Simulation summary

With DFT-HSE06, we obtain for ScCu4Cd (space group F-43m) a calculated energy gap of 0.00 eV. Calculations on monoclinic FePtNi10 intermetallic (space group C2/m, monoclinic) with optB86b-vdW (remark: doubtful: it includes the strain energy of another functional's geometry) yield a ΔE_f of -0.04 eV atom⁻¹. With DFT-PBEsol, we obtain for tetragonal HfNi2Cu intermetallic (space group I-4m2, tetragonal) a frequency of the lowest Γ-point optical mode (negative values denote imaginary frequencies) of 145.0 1/cm, a ρ_ab (phonon-limited, 300 K) of 5.840 uOhm cm, a 300 K lattice-scattering resistivity along c of 13.01 uOhm cm, a λ of 0.123 and an electron mean free path λ (300 K) of 21.77 nm. With DFT-HSE06, we obtain for cubic lithium tantalum selenide (Li3TaSe4) (space group P-43m, cubic) (in the unit cell of Li3TaS4) a calculated energy gap of 3.46 eV.